Calculated properties

atomic Si on the Cu(100) surface, 1.7 Si atoms/nm², most stable site; rev-vdW-DF2; maximum host-atom displacement Δr_max 0.11 Å; lattice distortion energy of the host 0.08 eV
rearranged form of bare monoclinic HfO2(001), then modified (O replaced by 2 Cl: 2.8 per nm²), recoil ejection of HfCl2 from the surface, kick along the outward normal to the group HfCl2 as a whole with ligands that it shared with its neighbours, which has 3 Hf-O and 2 Cl-Hf bonds to the surface and whose Hf lies 2.27 Å below the highest atom, 1.06 nm² cell at 0 K, one trajectory after a recoil of 11.56 eV, the departing fragment being the kicked atoms with any ligands that hung on them, less any that have broken away; r²SCAN molecular dynamics (remark: may be off, as the trajectory didn't conserve energy well); kinetic energy of the departing fragment along the surface normal at t = 20.04 fs 9.58 eV; kinetic energy of the departing fragment along the surface normal at t = 38.04 fs 6.88 eV; kinetic energy of the departing fragment along the surface normal at t = 62.04 fs 4.22 eV; kinetic energy of the departing fragment along the surface normal at t = 92.04 fs 2.85 eV; kinetic energy of the departing fragment along the surface normal at t = 131.04 fs 1.65 eV; kinetic energy of the departing fragment along the surface normal at t = 182.04 fs 0.95 eV
cubic SrTiO3 (Pm-3m) with Nb at 3.7% of the Ti positions and a dopant density of 6.2 × 10²⁰ /cm³, regularly spaced neutral dopants, constrained to the pristine r2SCAN cell, no SO coupling; TASK on r²SCAN geometries (remark: not checked against measurements; forms that distort the whole host were lower); root-mean-square matrix element for electron scattering by dopants, multiplied by the cell volume, at wavevector transfer 0.54 Å⁻¹ and 0.04 eV from the band edge 28 eV Å³
gas-phase reaction Ti(NH2)3F + NH3 → Ti(NH2)4 + HF; ωB97M-V//ωB97X-D3(BJ) (remark: this method missed its lab check on transition metals' reaction enthalpies); enthalpy of reaction at 298 K 117.4 kJ/mol; ΔG of reaction at 100 °C and 1 bar 117.2 kJ/mol; ΔG of reaction at 200 °C and 1 bar 116.8 kJ/mol; ΔG of reaction at 300 °C and 1 bar 116.1 kJ/mol; ΔG of reaction at 400 °C and 1 bar 115.3 kJ/mol
(10-10)-oriented AlN surface, otherwise free of adsorbates, reaction NH3(g) + C2H5* → NH2* + C2H6(g) (exchange with a surface group; the molecule's H atom bonds to the surface group's C atom, and the rest of the molecule stays on the surface) at a surface Al atom, hydrogen attached to an adjacent nitrogen atom, in-plane cell area 1.23 nm²; rev-vdW-DF2//r²SCAN+rVV10 (remark: not checked against measurements); activation energy from the adsorbed state 1.49 eV; transition state energy ETS referenced to the non-interacting reactants -0.43 eV; reverse activation energy relative to the adsorbed products 1.10 eV
Ir(111) surface step CH3CH(CH3)OH(a) → CH3C(CH3)OH(a) + H(a) (1.9 MeCp/nm² preadsorbed), surface cell area 1.61 nm²; harmonic transition-state theory on optB88-vdW//rev-vdW-DF2 (remark: the same calculation in rev-vdW-DF2 missed its lab check on clean surfaces' barriers; any barrier to entering the layer is left out; may be too fast, as any rise to the separated fragments isn't counted); log₁₀ of the reaction probability per gas-surface collision at 300 °C, without blocking by the layer -3.1
rutile GeO2 (space group P42/mnm), gallium at the germanium position complexed with silicon at the germanium position, charge +1, spin 1, about Cs symmetry, nucleus: Ga with 6 O at 1.87 to 2.10 Å, part of the defect, 2.1 Å from the atom with the most spin; HSE06 (remark: the isotropic part lacks core polarization); smallest-magnitude principal value of the ⁶⁹Ga hyperfine tensor -28.5 MHz; middle principal value of A(⁶⁹Ga) by magnitude -29.6 MHz; principal value of A(⁶⁹Ga) with the greatest magnitude -31.4 MHz
reaction Al(dmap)(CH3)* → Al(dmap)* + CH3* on Al/Ni-terminated NiAl(110) precovered with 3.2 Al(CH3) per nm², 0.94 nm² cell, dmap: 1-dimethylamino-2-propoxide; harmonic transition-state theory on RPBE//rev-vdW-DF2; log10(kf/s⁻¹) at 200 °C 4.6; log10(kf/s⁻¹) at 300 °C 6.1; log10(kf/s⁻¹) at 400 °C 7.2; log10 of the reverse rate constant in s⁻¹ at 300 °C, per site at unit coverages 10.3
amorphous Ga-Zn oxide (Ga:Zn = 5:1), Zn atom (bonded to 5 O at 1.91 to 2.45 Å), defect-free, quenched sample 3; r²SCAN with semicore states (remark: such values missed their lab check; a learned potential made the glass); ⁶⁷Zn quadrupolar coupling constant C_Q 19.4 MHz
COOH adsorbed on Mo(110) with an I precoverage of 5.3 nm⁻², surface cell area 1.12 nm²; optB88-vdW//rev-vdW-DF2 (remark: the same calculation in rev-vdW-DF2 missed its lab check on clean surfaces); formation energy referenced to gas-phase H2O, CH4 and H2 1.15 eV; adsorption energy relative to that on the clean surface (positive = destabilized) 0.64 eV
an O vacancy in amorphous Ga-Zn oxide (Ga:Zn = 1:1), mean over 3 sites with 1 Ga + 2 Zn around the O site; HSE06 (remark: a learned potential made the glass; not checked against measurements); smallest single-jump barrier for the vacancy to move, charge +2 0.58 eV
single Ni adatom at a triangular-microfacet step edge (B step) on the (111) face of Au; transition-state theory on RPBE with r²SCAN+rVV10's prefactor (remark: the same calculation in r2SCAN+rVV10 missed its lab check on barriers; the adatom is metastable, as it's lower once it enters or rearranges the surface); Γ_hop per path on the terrace at 25 °C 1.8e+10 s⁻¹; Γ_hop per path on the terrace at 100 °C 4.4e+10 s⁻¹
trigonal V2N (space group P-31m), silicon at an interstitial site; r²SCAN (remark: not checked against measurements); dissolution energy of Si, referenced to bulk Si 4.10 eV
diffusion of the pair of substitutional Cl and a vacancy on Al sites in bulk CsCl-type RhAl; RPBE (remark: not checked against measurements); migration energy 1.99 eV
Zn2SnO4 (P4122), with 12.5% of Sn replaced by Sb (1.5 × 10^21 cm^-3), regularly spaced neutral dopants, constrained to the pristine r2SCAN cell, no SO coupling; LAK on r²SCAN geometries (remark: the same calculation in HSE06 missed its lab check); shift of the absorption onset to higher energy on filling the rigid bands of the undoped host with as many electrons 1.357 eV; electron effective mass from the plasma frequency (undoped host, rigid bands, same n) 0.466 m_e; bare plasma energy for the same number of electrons in the rigid bands of the undoped host 2.14 eV
water-induced Si–O bond scission in aqueous Si(OH)F2-OSiH3 (a molecular model of SiO2), neat H₂O, associative path, 2 added explicit H₂O; r²SCAN-D4/SMD//B3LYP-D4 (remark: this method missed its lab check); G(product complex) − G(separated reactants) at 25 °C 10.0 kJ/mol
an N vacancy near the interface of HfO2 on GaN(0001), 1.5 Å into the GaN from interface 1, the Ga face, (0001), of GaN against HfO2, at a site bonded to 4 Ga; TASK (remark: one site in one model; a metastable level in HSE06; the defect moves or rebonds away from this site; includes a wider rearrangement of the stack; the same calculation in HSE06 missed its lab check); +2/+1 CTL relative to the GaN VBM 1.09 eV
amorphous In-Ga-Zn oxide (In:Ga:Zn = 2:1:3), O atom (bonded to 1 In, 1 Ga and 2 Zn at 1.94 to 2.14 Å), defect-free, quenched sample 6; LAK on r²SCAN geometries (remark: such values missed their lab check; a learned potential made the glass; the sign means little, as η is near 1); ¹⁷O quadrupole coupling constant (C_Q) 3.78 MHz
diamond(111), with one H on each top C atom, etch step (*C)3CH + HF(g) → (*C)3CF + H2(g) (HF replacing H), 0.88 nm² cell; HSE06-D3(BJ)//r²SCAN+rVV10 with a CCSD(T) cluster correction (remark: not checked against measurements); adsorption energy E_ads before reaction (negative = exothermic) -0.09 eV; reaction energy from separated reactants to separated products 0.81 eV; final-state energy relative to the separated reactants (products still adsorbed) 0.76 eV; E_des of the gaseous product 0.06 eV
the aqueous cleavage of the Si-Si bond of Si(SiH3)F2-SiH3 (a cluster model of silicon) by HF2⁻, 6 further explicit waters, etchant at 1 mol/L, associative path; r²SCAN-D4/SMD//B3LYP-D4 (remark: this method missed its lab check; no saddle was found, so a constrained structure stands in for it); ΔG_rel(TS3) vs. separated reactants, Si-Si dissociation, 25 °C 47.2 kJ/mol
the first intermediate in the aqueous cleavage of the Si-N bond of Si(NHSiH3)F2-NHSiH3 (a cluster model of silicon nitride) by H3PO4 with H3O⁺, 3 further explicit waters, etchant at 1 mol/L, its parts already together, associative path; at this point: adduct; B3LYP-D4/C-PCM; distance between the central Si and the leaving N 1.698 Å; interatomic distance between Si and O in the new bond 1.679 Å; angle between the newly bound group and the leaving group at the reaction center 123 degrees
FE PbZr0.5Ti0.5O3 (tetragonal, P4mm, (001) orientation) between the Rh-terminated faces of two RhAl(001) electrodes shorted together, 17 cation planes thick, ending in PbO, ordered alloy, CsCl-type RhAl strained to fit the film, abrupt single-domain model, at the interface that the polarization points away from; r²SCAN+rVV10 (remark: not checked against measurements; the electrode is strained by up to 5.2%); interface distance d from the film's terminal cations to the electrode's first atomic layer 2.57 Å; buckling of the first electrode layer 0.15 Å; area-normalized Bader charge of the adjacent half-electrode 1.79 e/nm²; avg. Bader charge, outermost film O -1.11 e; maximum protrusion of film oxygen beyond the film's outermost cations 0.59 Å
C-type Y2O3, hafnium at the yttrium position, Y site, CN = 6 (O), d_avg = 2.28 Å, M = 1 μB (q = 0), 0 μB (q = -1), metastable at q = -1; HSE06 (remark: a lower electronic state was found; such values missed their lab check); E(q = 0, Req of q = -1) − E(q = 0, Req of q = 0) 0.91 eV; mean number of phonons emitted (Huang–Rhys factor) on relaxing in charge state 0 from the charge -1 geometry 23; effective vibrational quantum ħΩ at charge 0 along the generalized coordinate Q between charge states 0 and -1 33 meV; E(q = -1, Req of q = 0) − E(q = -1, Req of q = -1) 0.69 eV; mean number of phonons emitted (Huang–Rhys factor) on relaxing in charge state -1 from the charge 0 geometry 17; effective vibrational quantum ħΩ at charge -1 along the generalized coordinate Q between charge states 0 and -1 31 meV
orthorhombic Si2N2O (space group Cmc21), boron at the silicon position complexed with an oxygen antisite on the nitrogen site, charge +1, spin 1/2, about C1 symmetry, nucleus: Si with 1 O at 1.60 Å and 3 N at 1.69 to 1.82 Å, 1.82 Å from the atom with the most spin; HSE06 (remark: the isotropic part lacks core polarization); isotropic hyperfine constant a(²⁹Si) 24.6 MHz; anisotropic HF interaction constant b for ²⁹Si (defined by A∥ = a + 2b) 0.33 MHz